First-principles data

With GGA-PBEsol, we obtain for LuScNb₂O₈ [Cm, #8] a θ_D^el of 412.1 K.